Mo at the Σ5 (310)[001] symmetric tilt grain boundary of Ir (fcc) (substitutional (Ir replaced), solute loading 1.07 atoms per nm²) was studied in LAK + Landauer transport (remark: the same calculation in r2SCAN missed its lab check on pure metals' clean boundaries; may not be converged), where its RA_doped − RA_clean equals 0.043 fΩ m², its area-normalized resistance equals 0.863 fΩ m², its 1 − T̄ (T̄ = mean electron transmission probability) equals 63.5 % and its conductance per area from the Landauer formula equals 0.7356 ×10¹⁵ S/m².
substitutional Al on Cu sites at the θ-CuAl2 (101)[010] symmetric tilt boundary (1.08 at/nm² of solute) was studied in LAK + Landauer transport (remark: the same calculation in r2SCAN missed its lab check on pure metals' clean boundaries; a lower structure of the clean boundary exists; the solute hardly binds there; the solute's site lies off the boundary plane; may not be converged), where its RA_doped − RA_clean equals 0.039 fΩ m², its area-normalized resistance equals 0.716 fΩ m², its 1 − T̄ (T̄ = mean electron transmission probability) equals 40.7 % and its conductance per area from the Landauer formula equals 0.5678 ×10¹⁵ S/m².
Cl at the asymmetric 35.4° grain boundary (1 -4 1)/(-11 -4 5) (Σ27) in L12 Al3Sc (energetically lowest configuration sampled, 1.88 solute atoms per square nanometre) was studied in PBEsol + Landauer transport (remark: the same calculation in r2SCAN missed its lab check on pure metals' clean boundaries; the solute changed the boundary's structure; a lower structure may exist), where its RA_doped − RA_clean equals 0.27 fΩ m², its area-normalized resistance equals 2.02 fΩ m², its electron reflection coefficient R (mean), (1 -4 1) side incidence equals 54.1 %, its electron reflection coefficient R (mean), (-11 -4 5) side incidence equals 53.1 % and its conductance per area from the Landauer formula equals 0.2660 ×10¹⁵ S/m².
Within PBEsol + Landauer transport, interstitial F at the Σ3 (112)[1-10] symmetric tilt grain boundary in CsCl-type NiAl (2.49 at/nm² of solute) (remark: the same calculation in r2SCAN missed its lab check on pure metals' clean boundaries; the solute changed the boundary's structure; may not be converged) is found to have a RA_doped − RA_clean of 0.138 fΩ m², an area-normalized resistance of 0.419 fΩ m², a 1 − T̄ (T̄ = mean electron transmission probability) of 30.5 % and a conductance per area from the Landauer formula of 0.7292 ×10¹⁵ S/m².
the Zn-doped Σ17(530)[001] symmetric tilt grain boundary in bcc Mo (substitutional (Mo replaced), solute loading 1.15 atoms per nm²) was studied in r2SCAN + Landauer transport (remark: this method missed its lab check on pure metals' clean boundaries; may not be converged), where its RA_doped − RA_clean equals -0.029 fΩ m², its area-normalized resistance equals 0.832 fΩ m², its 1 − T̄ (T̄ = mean electron transmission probability) equals 49.9 % and its conductance per area from the Landauer formula equals 0.5998 ×10¹⁵ S/m².
the Ru-decorated Σ3(112)/[1-10] STGB in fcc-Cu (substitutional (Cu replaced), solute loading 1.6 atoms per nm²) was studied in r2SCAN + Landauer transport (remark: this method missed its lab check on pure metals' clean boundaries; may not be converged), where its RA_doped − RA_clean equals 0.211 fΩ m², its area-normalized resistance equals 0.316 fΩ m², its 1 − T̄ (T̄ = mean electron transmission probability) equals 26.3 % and its conductance per area from the Landauer formula equals 0.8306 ×10¹⁵ S/m².
Within r2SCAN + Landauer transport, Si at the (10-13)[1-210] symmetric tilt grain boundary in hcp Ru (substituting for Ru, 1.5 solute atoms per nm²) (remark: this method missed its lab check on pure metals' clean boundaries; may not be converged) is found to have a RA_doped − RA_clean of 0.086 fΩ m², an area-normalized resistance of 0.405 fΩ m², a 1 − T̄ (T̄ = mean electron transmission probability) of 41.6 % and a conductance per area from the Landauer formula of 1.029 ×10¹⁵ S/m².
Within r2SCAN + Landauer transport, Ru-site Mn in the Σ5 (310)/[001] symmetric tilt GB of RuAl with the CsCl structure (1.18 at/nm² of solute) (remark: this method missed its lab check on pure metals' clean boundaries; what a magnetic solute adds depends strongly on the functional; may not be converged) is found to have a RA_doped − RA_clean of -0.15 fΩ m², an area-normalized resistance of 2.25 fΩ m², a 1 − T̄ (T̄ = mean electron transmission probability) of 74.6 % and a conductance per area from the Landauer formula of 0.3320 ×10¹⁵ S/m².